Computed values

Q: What does HSE06 hybrid DFT give for the point defect Cu_Pt⁰ in Cu1 Ga1 Pt2 [P4/mmm, no. 123] (32 atoms/cell)?
A: The density of electronic states g(E) within roughly 0.4 eV on either side of the Fermi level is 0.175 states/eV per atom.

Task: estimate the HSE06 hybrid DFT result for NbMnRu2 [C2/m].
Answer: density of electronic states g(E) within roughly 0.4 eV on either side of the Fermi level 0.377 states/eV per atom, spin polarization around the Fermi energy 56.63 % and maximum local spin moment 4.067 μ_B

Task: estimate the DFT (PBEsol) result for Cu3 In1 Pd4 Sn1 [Cm, no. 8].
Answer: density of electronic states g(E) within roughly 0.4 eV on either side of the Fermi level 0.342 states/eV per atom, highest Γ-point phonon frequency of the simulation cell 207.5 cm⁻¹ and enthalpy of mixing ΔH_mix from the C2/m end members Pd4Cu3Sn2 and Pd4Cu3In2 -2.235 meV per atom

Q: What does r2SCAN+SOC give for a neutral La vacancy (14-fold site) in La5Al2Sn [I4/mcm] (32-atom cell)?
A: The density of electronic states g(E) within roughly 0.4 eV on either side of the Fermi level is 0.999 states/eV per atom.

Task: estimate the r2SCAN meta-GGA result for MgMnAu2 [P4/mmm].
Answer: density of electronic states g(E) within roughly 0.4 eV on either side of the Fermi level 0.342 states/eV per atom, spin polarization around the Fermi energy -20.41 % and maximum local spin moment 4.314 μ_B

Q: What does DFT (PBEsol) give for Ca substituting for Y (next to 1 Sn, 6 Y and 7 Zn) in Y4Zn3Sn [R-3m] (1 in 16)?
A: The density of electronic states g(E) within roughly 0.4 eV on either side of the Fermi level is 0.683 states/eV per atom.

Task: estimate the r2SCAN meta-GGA result for Fe3 Ni5 Pt2 [P2/m, no. 10].
Answer: density of electronic states g(E) within roughly 0.4 eV on either side of the Fermi level 0.747 states/eV per atom, spin polarization around the Fermi energy -55.49 % and maximum local spin moment 3.066 μ_B

Q: What does r2SCAN+SOC give for the point defect Sc_Pd⁰ (site 3 of 3) in Ba2 Pd4 Sc1 Sn3 [P-4m2, no. 115] (30 atoms/cell)?
A: The density of electronic states g(E) within roughly 0.4 eV on either side of the Fermi level is 0.609 states/eV per atom.

Q: What does DFT-LDA give for In3 La9 N2 [P-3m1, no. 164]?
A: The density of electronic states g(E) within roughly 0.4 eV on either side of the Fermi level is 0.840 states/eV per atom.

Q: What does r2SCAN meta-GGA give for La1 Pd1 Si1 [P2_13, no. 198]?
A: The density of electronic states g(E) within roughly 0.4 eV on either side of the Fermi level is 0.506 states/eV per atom.

Q: What does SOGGA give for the point defect V_Si⁰ (site 2 of 8) in C1 Ge1 Si8 [Imm2, no. 44] (50 atoms/cell)?
A: The density of electronic states g(E) within roughly 0.4 eV on either side of the Fermi level is 0.083 states/eV per atom.

Task: estimate the r2SCAN meta-GGA result for the point defect Ag_Ni in Ni1 V1 [P4/nmm, no. 129] (site fraction 1/16).
Answer: density of electronic states g(E) within roughly 0.4 eV on either side of the Fermi level 0.910 states/eV per atom